Simulation summary

formula & method & remark & result \\
\hline
F_S–V_S complex with the vacancy across the layer in free-standing monolayer 2H-MoS$_2$ & hybrid DFT (HSE06) & - & stable charge state at midgap Fermi level 0.00 e; most positive thermodynamically stable charge 1 e; lower limit of the stable charge-state range -1 e \\
C on B's site beside P on N's site in free-standing monolayer h-BN & rev-vdW-DF2 & - & stable charge state at midgap Fermi level 0.00 e \\
an adatom of Te on free-standing monolayer 2H-MoTe2 & dielectric-dependent range-separated hybrid r2SCAN & a charge is only barely stable & stable charge state at midgap Fermi level 0.00 e; most positive thermodynamically stable charge 0.00 e; lower limit of the stable charge-state range -1 e \\
O on Se's site in free-standing monolayer WSe2 (2H) under 2% biaxial compression & hybrid DFT (HSE06) & - & stable charge state at midgap Fermi level 0.00 e; unique stable charge state 0.00 e \\
yttrium atom replacing tungsten in a free-standing 2H-WS$_2$ monolayer & r2SCAN+rVV10 & a further charge may be stable & stable charge state at midgap Fermi level -1 e \\
monolayer penta-PdSe$_2$ (free-standing) containing Y_Pd & rev-vdW-DF2 & - & stable charge state at midgap Fermi level 0.00 e \\
free-standing single layer of 1T-PtS$_2$ with one adsorbed sulfur atom & r2SCAN+rVV10 & - & stable charge state at midgap Fermi level 0.00 e \\
monolayer penta-PdS$_2$ (free-standing) containing C_S & rev-vdW-DF2 & - & stable charge state at midgap Fermi level 0.00 e \\
Au adatom adsorbed above the outer Se atomic plane of free-standing monolayer Janus 2H-MoSSe & r2SCAN+rVV10 & - & stable charge state at midgap Fermi level 0.00 e \\
substitutional vanadium at the Zr site in free-standing monolayer 1T-ZrS$_2$ & dielectric-dependent range-separated hybrid r2SCAN & - & stable charge state at midgap Fermi level -1 e; most positive thermodynamically stable charge 2 e; lower limit of the stable charge-state range -2 e \\
As_In point defect in suspended monolayer InSe & dielectric-dependent range-separated hybrid r2SCAN & a charge is only barely stable & stable charge state at midgap Fermi level 0.00 e; most positive thermodynamically stable charge 2 e; lower limit of the stable charge-state range -2 e \\
Ge_Sn substitutional impurity in free-standing monolayer SnSe with a puckered honeycomb lattice & rev-vdW-DF2 & - & stable charge state at midgap Fermi level 0.00 e \\